Computed values

At the r2SCAN+rVV10 level, a film of Pd<sub>2</sub>Si(10-10) [P-62m] on TiW(110) [Fd-3m] [bcc (110)] shows a work of separation W<sub>sep</sub> of 4.21 J m⁻², a minimum interfacial distance of 2.50 Å and a work function difference (film minus the substrate) of 0.09 eV.
At the r2SCAN+rVV10 level, a film of SrHg(111) [Pm-3m] on HgIn(01-12) [R-3m] shows a work of separation W<sub>sep</sub> of 1.45 J m⁻², a minimum interfacial distance of 2.91 Å and a work function difference (film minus the substrate) of -1.54 eV.